| Compound | Space group | Functional | Theoretical least direct gap with spin-orbit coupling [eV] |
|---|---|---|---|
| O7Rb2W2 | P21/c | r²SCAN | 3.48 |
| F2N2O4Xe | P-1 | r2SCAN+rVV10 | 2.94 |
| BaHgO7Pa2 | I-4m2 | r²SCAN | 1.48 |
| C7H3N4I | P21 | r2SCAN+rVV10 | 2.87 |
| AcPtBr | P-3m1 | r2SCAN+rVV10 | 1.21 |
| NaTlF2 | P4/nmm | r2SCAN+rVV10 | 3.29 |
| K2Y2SnS6 | C2/m | r2SCAN+rVV10 | 2.10 |
| CeI2S2 | P-1 | r2SCAN+rVV10 | 0.71 |